Calculated properties

DFT (r2SCAN) gives HfZr$_4$N$_5$ (I4/m) a compression modulus of 267 GPa.